At the PBE level, quartz (SiO2) (P3221, trigonal) (+3.6% equibiaxial strain in (0001)) (remark: doubtful) shows an orientationally averaged effective hole mass (harmonic average) of 2.907 m0. At the r2SCAN level, Pb2NiWO6 (lead nickel tungsten oxide) (Fm-3m, cubic) (+1% uniaxial strain parallel to [001]) (remark: doubtful) shows an orientationally averaged effective hole mass (harmonic average) of 0.712 m0.